Calculated properties

Crystal & Symmetry & System & Theory & Remark & Electron affinity (EA) [eV] \\
\hline
(100) half-Heusler DyPtSb surface & - & DySb termination above Pt, from the bulk band edges & DFT-HSE06 & 4f levels left out & 2.64 \\
CsTiF4 & P4/nmm & (001) surface, ending in half a plane of Cs over Cs, from the bulk band edges & r2SCAN+U & - & 0.50 \\
Sr2Ta2O7 & Cmcm & (010) surface, ending in Sr over 2 O, from the bulk band edges & DFT-HSE06 & - & 2.98 \\
CoSO4 & Pnma & (011) surface, ending in O over half a plane of Co and O, from the bulk band edges & r2SCAN+U & - & 4.57 \\